* 2H beta-GaSe, gallium-site zinc (ZnGa), biaxial ε_∥ = -0.8% on (0001), doping level 1/16: PBE+D3(BJ) lattice constant a 3.737 Å, lattice constant c 15.83 Å, mean distance from the doped site to its 4 nearest neighbours 2.429 Å, change in volume per atom -2.060 %
* CoPd [R3̄m]: GGA-PBE lattice constant a 2.683 Å, lattice constant c 12.87 Å, density 10.27 g/cm³, mean distance to the nearest neighbour 2.646 Å, shortest distance between two atoms 2.646 Å
* Al₂As₆GaIn₃ [P3m1], indium-site bismuth (BiIn) (site 3 of 3), 1/9 substitution: GGA-PBEsol lattice constant a 4.160 Å, lattice constant c 20.68 Å, mean distance from the doped site to its 4 nearest neighbours 2.796 Å, change in volume per atom 1.646 %
* CHgSeSi, nanosheet, +1.5% in-plane biaxial strain: GGA-PBE lattice constant a 3.903 Å, height between the outermost atoms 3.252 Å
* PdTe₂ [Pa3̄]: GGA-PBEsol lattice constant a 6.576 Å, density 8.446 g/cm³, mean distance to the nearest neighbour 2.716 Å, shortest distance between two atoms 2.716 Å; vs experimental value: PdTe2 (Cd(OH)2 (C6) type, P-3m1): density 8.3 g/cm³ (single crystal, X-ray density)
* GaB5P3As3 [P3m1], Zn-on-B substitution (site 3 of 5), substituted fraction x = 1/15: r²SCAN lattice constant a 3.387 Å, lattice constant c 17.24 Å, mean distance from the doped site to its 4 nearest neighbours 2.263 Å, change in volume per atom 2.745 %
* Mg3Zn3SSe5 [Cm]: GGA-PBE lattice constant a 7.110 Å, lattice constant b 12.32 Å, lattice constant c 7.142 Å, density 3.916 g/cm³, mean distance to the nearest neighbour 2.478 Å, β of the conventional cell 109.4 °
* pyrite-type CdSe₂: GGA-PBEsol lattice constant a 6.616 Å; vs experimental value: a = 6.615 Å (pyrite type, high-pressure phase)
* cubic CTi₂, carbon-site boron (BC), 25% B substitution: GGA-PBE lattice constant a 8.697 Å, mean distance from the doped site to its 6 nearest neighbours 2.165 Å, change in volume per atom 2.130 %
* 3C-AlN, aluminum-site germanium (GeAl), 3.7% Ge substitution: GGA-PBEsol lattice constant a 4.379 Å, mean distance from the doped site to its 4 nearest neighbours 1.884 Å, change in volume per atom 0.092 %
* MgCd2S3 [Pmn21], Sb substituting for S (next to 4 Cd), 16.7% Sb: r²SCAN lattice constant a 3.960 Å, lattice constant b 12.62 Å, lattice constant c 6.127 Å, mean distance from the doped site to its 4 nearest neighbours 2.815 Å, change in volume per atom 4.408 %
* ordered Al₀.₂Ga₀.₈As [I4̄], arsenic-site sulfur (SAs) (next to 4 Ga), 1/15 substitution: r²SCAN lattice constant a 8.978 Å, lattice constant c 5.685 Å, mean distance from the doped site to its 4 nearest neighbours 2.477 Å, change in volume per atom 0.603 %
* Ge2SSe [Pmc21]: rev-vdW-DF2 lattice constant a 3.791 Å, lattice constant b 8.637 Å, lattice constant c 10.87 Å, density 4.782 g/cm³, mean distance to the nearest neighbour 2.504 Å, mean spacing of the layers 5.436 Å
* KO [P6̄2m], oxygen-site nitrogen (NO) (site 1 of 2), 1/18 substitution: GGA-PBE lattice constant a 7.150 Å, lattice constant c 5.152 Å, mean distance from the doped site to its nearest neighbour 1.404 Å, change in volume per atom 0.789 %
* C₄HfNbTaV [R3m]: GGA-PBEsol lattice constant a 3.125 Å, lattice constant c 30.41 Å, density 10.68 g/cm³, mean distance to the nearest neighbour 2.187 Å, mean distance from Hf to its 6 nearest neighbours 2.260 Å
* C₃Sc₄ [R3̄m], carbon-site nitrogen (NC) (6-fold site), 4.76% N substitution: DFT-LDA lattice constant a 3.686 Å, lattice constant c 27.05 Å, mean distance from the doped site to its 6 nearest neighbours 2.358 Å, change in volume per atom -0.476 %
* Cu4InAu3Sn4 [P4mm]: GGA-PBE lattice constant a 4.300 Å, lattice constant c 12.67 Å
* MoZn₇ [Fm3̄m], zinc-site lithium (LiZn) (next to 12 Zn), 1/28 substitution: GGA-PBEsol lattice constant a 7.664 Å, mean distance from the doped site to its 12 nearest neighbours 2.700 Å, change in volume per atom -0.369 %
* Ge₅HfN₈ [Pm], nitrogen-site carbon (CN) (site 1 of 8), 1/16 substitution: GGA-PBE lattice constant a 8.249 Å, lattice constant b 3.161 Å, lattice constant c 8.319 Å, mean distance from the doped site to its 3 nearest neighbours 1.925 Å, change in volume per atom 1.234 %
* ordered Hg₀.₅Zn₀.₅Te [P4̄m2]: GGA-PBEsol lattice constant a 4.437 Å, lattice constant c 6.319 Å, density 6.958 g/cm³, mean distance to the nearest neighbour 2.687 Å, mean distance from Zn to its 4 nearest neighbours 2.647 Å
* Co₂Nb [Fd3̄m], niobium-site vanadium, 1/8 substitution: GGA-PBEsol lattice constant a 6.613 Å, mean distance from the doped site to its 16 nearest neighbours 2.739 Å, change in volume per atom -1.137 %
* ordered Sb₂S₁.₅Se₁.₅ [Pm], selenium-site arsenic (AsSe) (site 5 of 6), 1/12 substitution: PBE+D3(BJ) lattice constant a 11.08 Å, lattice constant b 3.898 Å, lattice constant c 11.45 Å, mean distance from the doped site to its 3 nearest neighbours 2.719 Å, change in volume per atom -0.450 %
* AsGaInSb [Pmm2]: r²SCAN lattice constant a 4.296 Å, lattice constant b 4.336 Å, lattice constant c 6.161 Å
* Ba₂HfO₆Ru [P4/mmm], oxygen-site fluorine (FO) (next to 2 Ru), 16.7% F substitution: r²SCAN (remark: not the ground state) lattice constant a 4.145 Å, lattice constant c 8.209 Å, mean distance from the doped site to its 2 nearest neighbours 2.101 Å, change in volume per atom 2.837 %